DFT results

[rev-vdW-DF2] the reaction Ir(CH2CHCH2)(CH2CCH2)* → Ir(CH2CHCH2)* + CH2CCH2* on Si-terminated IrSi(011) (axes b < a < c) precovered with 15.3 Si per nm², 1.57 nm² cell (remark: this method missed its lab check on clean surfaces' barriers; the surface itself rearranges; the saddle has no imaginary mode on a rigid slab; the layer is metastable; the saddle is mainly another motion than the bond's breaking): activation barrier from the adsorbed reactant = 1.04 eV